Computed values

When a (001)-oriented surface of GaFeGe (Fddd) is calculated with r2SCAN, the surface energy is 0.9 J/m².
When a (10-11)-oriented surface of BaSb2O6 (P-31m) is calculated with r2SCAN, the surface energy is 0.9 J/m².
We ran r2SCAN on a (010)-oriented surface of Al2TeSe2 (Cc) and found that its surface energy is 0.3 J/m².
We ran r2SCAN+rVV10 on a (001)-oriented surface of Ag4LiF5 (I4) and found that its surface energy is 0.6 J/m².
We ran r2SCAN+rVV10 on a (0001)-oriented surface of Ca2NI (R-3m) and found that its surface energy is 0.5 J/m².
We ran r2SCAN on a (116)-oriented surface of Pd2ScSi2 (I4/mmm) and found that its surface energy is 1.5 J/m².
When a (21-30)-oriented surface of Pt2ScB (P6222) is calculated with r2SCAN, the surface energy is 1.9 J/m².
We ran r2SCAN on a (121)-oriented surface of NbCaO3 (Pnma) and found that its surface energy is 1.4 J/m².